amorphous SiO2 with 4.1 OH per nm², reaction O-H* + O-SiHMe2* → (O)2SiMe2* + H2 (later ligand exchange; following O-H* + SiH2Me2 → O-SiHMe2* + H2; the grafted Si is bonded to one O of the surface), 1.45 nm² cell; r2SCAN+rVV10 (remark: one patch of a glass that a learned potential made); Bader net atomic charge on the reacting Si atom, transition state: 3.06 e